DFT results

r²SCAN+rVV10 predicts that an m-HfO2 (-111) slab in vacuum (P21/c, 6 cation layers) (unpassivated, 44 Å² cell containing 1 Be_Hf and 1 oxygen vacancy, dopants in the second cation layer from the surface) (remark: not checked against measurements) has a solution energy (taking up wurtzite BeO and giving off monoclinic HfO2) of 2.918 eV per Be and a change on doping in the vacuum-level step (face near the dopants minus far face) of -0.02 eV.